Computed values

Task: estimate the r2SCAN + spin-orbit coupling result for CB electrons in N-phase sodium niobate.
Answer: thermopower at 600 K for a doping level of 1e+18 cm⁻³ -746 μV/K, thermopower at 600 K for a doping level of 1e+19 cm⁻³ -548 μV/K, thermopower at 600 K for a doping level of 1e+20 cm⁻³ -354 μV/K and thermopower at 600 K for a doping level of 1e+21 cm⁻³ -180 μV/K

Task: estimate the HSE06 + spin-orbit coupling result for holes in hexagonal SrCuAs [No. 194].
Answer: maximum S²σ/τ at 300 K 4.1 ×10¹⁰ W/(m K² s), maximum S²σ/τ at 600 K 13 ×10¹⁰ W/(m K² s) and maximum S²σ/τ at 900 K 25 ×10¹⁰ W/(m K² s)